Computed values

Within WC, a neutral P vacancy (site 4 of 4) in Ga6P4AsSb in P3m1 (36-atom cell) (remark: doubtful) is found to have a net magnetic moment of the simulation cell (spin only) of 0.183 Bohr magnetons and a largest on-site spin moment of 0.031 Bohr magnetons.
A niobium-on-aluminum substitution (site 3 of 3) in Al4CO4 in Cmc21 (doped with 12.5% niobium) was studied in DFT-PBEsol (remark: doubtful: differences from other cells or methods may come from unequal k-meshes, smearings or other settings), where its largest on-site spin moment equals 0.805 Bohr magnetons.
A neutral Ru-on-Ag antisite in TiRuAgAl in I-4m2 (36-atom cell) was studied in DFT-PBEsol, where its average DOS within approximately ±0.4 eV of the Fermi level equals 0.562 states/eV per atom.
Within BEEF-vdW, Co5FeZr6 in Cmmm is found to have an average DOS within approximately ±0.4 eV of the Fermi level of 0.833 states/eV per atom, a DOS spin polarization near E_F of 24.33 % and a largest on-site spin moment of 1.102 Bohr magnetons.
A neutral vacant manganese site (site 1 of 2) in Bi2MnSr in C2 (periodic cell with 32 atoms) was studied in HISS, where its largest on-site spin moment equals 4.511 Bohr magnetons.
A nanosheet of GaI4Y in C2/m (3 ML) was studied in rVV10, where its calculated bandgap equals 1.25 eV.
Within DFT-r2SCAN, the (100) surface of VBiO3 in Pnma (5.6 Å film) is found to have a net spin moment of 0.20 Bohr magnetons per atom.
Within HISS, a slab cut parallel to the (100) plane of GaPd2Y (~7 Å thick, outermost Ga replaced by Al) is found to have an average DOS within approximately ±0.2 eV of the Fermi level of 0.529 states/eV per atom.